* Zn-doped Σ3 (111)[1-10] coherent twin grain boundary of fcc Cu, GB solute coverage = 1.51 atoms nm⁻²: DFT (r2SCAN) (remark: this method missed its lab check; the solute's site lies off the boundary plane) E_seg at the most stable site (reference: most stable site in bulk Cu, negative = bound) 0.00 eV